compound & space group & case & functional & remark & result \\
\hline
P42/nmc-phase HfO₂ whose cation sites are 6.25% Ca and whose O sites are 3.12% vacant, the vacancies compensating the dopant & - & in-plane lattice fixed to the polar phase's (001) plane at +2% biaxial strain, most stable orientation of this phase, one Hf₃₀Ca₂O₆₂ special quasirandom structure & r2SCAN+rVV10 & the tetragonal cell is distorted, and is tetragonal only on average & density 9.694 g/cm^3; ω_eff of the polar phonons 234 cm⁻¹ \\
tetragonal P42/nmc phase of ZrO₂ with 4.69% of the O sublattice left vacant without charge compensation & - & supercell of Zr₃₂O₆₁, σ_ij = 0 for all components & r2SCAN+rVV10 & - & density 6.060 g/cm^3; ω_eff of the polar phonons 218 cm⁻¹ \\
Ti5Si3 & P63/mcm & randomly placed Ti vacancies, 6.2 per 100 lattice sites, or 10% of the Ti sites & PBEsol & - & density 4.19 g/cm^3; volume change relative to the perfect crystal with the same number of lattice sites (uncertainty at least 0.5 percentage points) -1.4 % \\